Computed values

We ran r2SCAN+U+V (U and V by linear response) on rhombohedral Cr1 F3 Fe2 O3 (R3̄, rhombohedral) (element: Fe) and found that its largest magnetic moment on any atom calculated with r2SCAN+U+V is 4.05 Bohr magnetons.